Formula; Space group; Functional; Result
C4H2N2NiO5S; P21, monoclinic; r2SCAN+rVV10; "conduction-band effective mass along b 6.1 m₀; electron effective mass me* along the a direction 36 m₀"
SiH2ClF; Cmc21, orthorhombic; r2SCAN+rVV10; "conduction-band effective mass along b 0.56 m₀; me*[001] 0.61 m₀; electron effective mass me* along the a direction 0.89 m₀"
C20H30MnN16O4S2; P-1, triclinic; r2SCAN+rVV10; electron effective mass along [1−10] 18 m₀
BaCuPdF6; C2, monoclinic; r2SCAN; electron effective mass along a direction 2° from [101] 13 m₀
K3LiZn2H8; P-3m1; r2SCAN; "effective mass of electrons in the (001) plane 0.64 m₀; me*[001] 0.48 m₀"
Tl3CrS3; P21/m, monoclinic; r2SCAN+rVV10; "electron effective mass at 14° from the normal to the ab plane 0.23 m₀; conduction-band effective mass along b 0.27 m₀; electron effective mass along a direction 14° from [100] 0.58 m₀"
Na2InAlF6; R3; r2SCAN; "effective mass of electrons in the (001) plane 1.1 m₀; me*[001] 0.70 m₀"
SnGeS2; Pmc21, orthorhombic; r2SCAN+rVV10; "me*[001] 0.33 m₀; conduction-band effective mass along b 0.35 m₀; electron effective mass me* along the a direction 0.63 m₀"
La4N2Te2Se; C2/m; r2SCAN+rVV10; "conduction-band effective mass along b 0.35 m₀; electron effective mass me* at 3° from c 2.0 m₀; electron effective mass at 3° from the normal to the bc plane 7.2 m₀"
Na3Ce2NpSe6; C2/m, monoclinic; r2SCAN+rVV10; "electron effective mass me* at 4° from c 0.93 m₀; effective mass of electrons in the plane perpendicular to that direction 1.1 m₀"
Mg2VO3; Immm, orthorhombic; r2SCAN+U; "electron effective mass me* along the a direction 0.38 m₀; me*[001] 0.38 m₀; conduction-band effective mass along b 0.43 m₀"
LiMgCl3; C2/m, monoclinic; r2SCAN; "electron effective mass along a direction 4° from [101] 0.41 m₀; conduction-band effective mass along b 0.44 m₀; electron effective mass along a direction 4° from [10−1] 0.47 m₀"
CaMg5S6; C2/m, monoclinic; r2SCAN; "electron effective mass at 4° from the normal to the bc plane 0.44 m₀; electron effective mass me* at 4° from c 0.45 m₀; conduction-band effective mass along b 0.55 m₀"
Tl2MnTeO6; P-31c, trigonal; r2SCAN+U+rVV10; "effective mass of electrons in the (001) plane 1.4 m₀; me*[001] 1.8 m₀"
TbAgCr2O8; I-4m2; r2SCAN; "effective mass of electrons in the (001) plane 1.5 m₀; me*[001] 1.8 m₀"
RbCuPaSe3; Cmcm; r2SCAN+rVV10; "electron effective mass me* along the a direction 3.0 m₀; me*[001] 11 m₀; conduction-band effective mass along b 14 m₀"
C8H10N4O5; P-1; r2SCAN+rVV10; "conduction-band effective mass along b 2.0 m₀; electron effective mass at 4° from the normal to the bc plane 19 m₀; electron effective mass at 9° from the normal to the ab plane 37 m₀"
Rb3Ca2CuCl9; C2/m, monoclinic; r2SCAN+rVV10; "electron effective mass along a direction 26° from [101] 5.7 m₀; conduction-band effective mass along b 6.0 m₀; electron effective mass along a direction 6° from [10−1] 13 m₀"
TbAgTe2; P-421m, tetragonal; r2SCAN+rVV10; "effective mass of electrons in the (001) plane 0.67 m₀; me*[001] 0.32 m₀"
Pb2GeS4; P21/c, monoclinic; r2SCAN+rVV10; "electron effective mass at 5° from the normal to the ab plane 0.40 m₀; electron effective mass along a direction 5° from [100] 1.2 m₀; conduction-band effective mass along b 1.4 m₀"
Na2Zn(CO3)2; R-3, rhombohedral; r2SCAN; "effective mass of electrons in the (001) plane 0.73 m₀; me*[001] 0.97 m₀"
C14H9Cl2N3O3S; P-1, triclinic; r2SCAN+rVV10; "electron effective mass along a direction 9° from [110] 4.3 m₀; electron effective mass along [1−10] 28 m₀"
HfSnTe4; Cmc21; r2SCAN+rVV10; "electron effective mass me* along the a direction 0.31 m₀; me*[001] 0.55 m₀; conduction-band effective mass along b 0.61 m₀"
C10H16B2Cl6P2; Cmc21, orthorhombic; r2SCAN+rVV10; "conduction-band effective mass along b 1.7 m₀; electron effective mass me* along the a direction 6.9 m₀"